monoanion [FeF2(OH)(H2O)]⁻ in water solution, distorted tetrahedral, quintet by B3LYP-D4/C-PCM with no outer waters => highest harmonic wavenumber 3832 cm-1
aqueous HO2⁻ ion, singlet, protonated at O; ligand, in any protonation state: peroxide by B3LYP-D4/C-PCM with no outer waters => highest harmonic wavenumber 3755 cm-1
aqueous [Zn(C2O4)(OH)(H2O)2]⁻, distorted trigonal bipyramidal, singlet, ligand bound by 2 carboxyl O; ligand, in any protonation state: oxalate by B3LYP-D4/C-PCM with no outer waters => highest harmonic wavenumber 3832 cm-1
aqueous [In(H2PO4)(H2O)5]²⁺, octahedral, singlet, ligand bound by 1 phosphoryl O, protonated at phosphoryl O ×2; ligand, in any protonation state: phosphate by B3LYP-D4/C-PCM with no outer waters => highest harmonic wavenumber 3794 cm-1
[Pb(HO2)(H2O)4]⁺(aq), roughly square pyramidal, singlet, ligand bound by 1 O, protonated at O; ligand, in any protonation state: peroxide by B3LYP-D4/C-PCM with no outer waters => highest harmonic wavenumber 3840 cm-1
aqueous [Mn(NO3)(OH)(H2O)4], octahedral, sextet, ligand bound by 1 O; ligand, in any protonation state: nitrate by B3LYP-D4/C-PCM with no outer waters => highest harmonic wavenumber 3835 cm-1
aqueous [Cr(C6H4O2)(H2O)4]⁺, octahedral, quartet, ligand bound by 2 phenolic O; ligand, in any protonation state: catecholate by B3LYP-D4/C-PCM with no outer waters => highest harmonic wavenumber 3810 cm-1
[Ru(HO2)(OH)(H2O)4]⁺(aq), octahedral, doublet, ligand bound by 1 O, protonated at O; ligand, in any protonation state: peroxide by B3LYP-D4/C-PCM with no outer waters => highest harmonic wavenumber 3809 cm-1
monoanion [Cd(HO2)3(H2O)2]⁻ in water solution, distorted trigonal bipyramidal, singlet, ligand bound by 3 O, protonated at O ×3; ligand, in any protonation state: peroxide by B3LYP-D4/C-PCM with no outer waters => highest harmonic wavenumber 3805 cm-1
aqueous species Ce(NH3)(H2O)8³⁺, tricapped trigonal prismatic, doublet by B3LYP-D4/C-PCM with no outer waters => highest harmonic wavenumber 3841 cm-1
neutral complex [Zr(C2H2O3)(OH)2(H2O)3] in water, distorted pentagonal bipyramidal, singlet, ligand bound by 1 alcohol O and 1 carboxyl O; ligand, in any protonation state: glycolate by B3LYP-D4/C-PCM with no outer waters => highest harmonic wavenumber 3826 cm-1
aqueous C2H4N3⁺ ion, singlet, protonated at ring N ×2; ligand, in any protonation state: 1,2,4-triazole by B3LYP-D4/C-PCM with no outer waters => highest harmonic wavenumber 3561 cm-1